We ran LDA (VWN) on Ag9Cu (Pmmm) and found that its calculated energy gap is 0.00 eV.
We ran DFT-r2SCAN on CdSiSe (P3m1) (at 1 GPa) and found that its calculated energy gap is 0.00 eV.
We ran DFT-HSE06 on BiGe$_{2}$ScTe$_{5}$ (R3m) and found that its calculated energy gap is 0.27 eV.
When C$_{4}$H$_{4}$FN$_{3}$O (P2$_{1}$/c) (P = 6 GPa) is calculated with HSE06+D3, the calculated energy gap is 4.33 eV.